Computed values

Task: estimate the HSE06 result for stannite Cu2ZnSnS4.
Answer: electron effective mass 0.18 m_0